the barium vanadium fluoride BaV2F6 (P-31m, trigonal) was studied in r²SCAN (remark: not the ground state), where its mean electron effective mass equals 0.55 m_e.
ordered Cs1.5Rb0.5S (P-4m2, tetragonal) was studied in r²SCAN, where its mean electron effective mass equals 0.36 m_e.
the indium aluminum oxide InAlO3 (P21/m, monoclinic) was studied in DFT-LDA, where its mean electron effective mass equals 0.33 m_e.
CuGa3P2S2 (P-4m2, tetragonal) was studied in r²SCAN, where its mean electron effective mass equals 0.17 m_e.
Within GGA-PBEsol, YLuGe2O7 (C2, monoclinic) is found to have a mean electron effective mass of 0.42 m_e.
Within PBEsol+D3(BJ), MgBi4O8 (P-1) is found to have a mean electron effective mass of 0.62 m_e.
Within DFT-LDA, the potassium indium chloride KInCl2 (R-3m, rhombohedral) (remark: doubtful: it relaxed to a cell whose proportions differ from the given one's by over 8%) is found to have a mean electron effective mass of 0.39 m_e.
MgCd2SSe2 (P3m1) was studied in GGA-PBEsol (remark: doubtful: the gap is so narrow that the bands may be inverted), where its mean electron effective mass equals 0.19 m_e.
Within r²SCAN, CdMg2S2Se (Cmc21, orthorhombic) is found to have a mean electron effective mass of 0.24 m_e.
In2Al5Sb4As3 (R3m, rhombohedral) was studied in AM05, where its mean electron effective mass equals 0.04 m_e.
ordered Mo0.75W0.25O3 (Pm, monoclinic) was studied in HISS (remark: doubtful), where its mean electron effective mass equals 0.45 m_e.
Within TASK, Ga2BP3 (I-4m2) is found to have a mean electron effective mass of 0.33 m_e.